Computed values

formula, symmetry, theory, result
BaSrMn2O5, No. 123, r2SCAN, mean Mn spin magnetic moment including the spin polarization it induces 3.71 μ_B
YTa2Al4, I4/mmm, r2SCAN, Al-site V_zz -3.05 ×10²¹ V/m²; η of the EFG at Al 0.31; Al quadrupolar coupling constant C_Q (absolute value) 10.8 MHz; highest ν_NQR(Al) 3.18 MHz
MgTaFe4, No. 216, r2SCAN, first-neighbor distance r(Fe–Fe) 2.40 Å; NN Mg–Fe separation 2.83 Å; NN Ta–Fe separation 2.84 Å
YNi2RhGa4, No. 166, r2SCAN, 4s-projected electron count per Ga site in the occupied bands 1.1; occupied Ga 4s band center relative to the Fermi level -7.16 eV; 4p-projected electron count per Ga site in the occupied bands 2.3; occupied Ga 4p band center relative to the Fermi level -3.77 eV